DFT results

| Formula | Space group | Theory | Remark | E_mix (ref. AlNbO4 and AlTaO4, both I41md) [meV/atom] |
|---|---|---|---|---|
| ordered AlTa0.5Nb0.5O4 | #44 | WC | doubtful: it includes the strain energy of another functional's geometry | 0.135 |